{"compound": "monoclinic ZrO2", "space_group": "P2_1/c", "system": "La_Zr defect, charge 0, spin 1/2, about C1 symmetry, nucleus: Zr with 7 O at 2.01 to 2.34 Å, 2.12 Å from the atom with the most spin", "method": "HSE06", "remark": "a lower, rearranged state exists; the isotropic part is numerically unsure by about 3 MHz; the isotropic part lacks core polarization", "a_iso(⁹¹Zr) [MHz]": 15.7}
{"compound": "HfZrO4", "space_group": "Pc", "system": "N_i defect, polar orthorhombic phase, Hf and Zr in alternate (001) planes, charge 0, spin 1/2, about C1 symmetry, nucleus: Zr with 7 O at 2.03 to 2.27 Å, 4.58 Å from the atom with the most spin", "method": "r2SCAN on HSE06 geometries", "remark": "the isotropic part is numerically unsure by about 3 MHz; the isotropic part lacks core polarization; in a test radical the isotropic part was over 25% off the all-electron value", "a_iso(⁹¹Zr) [MHz]": -5.96}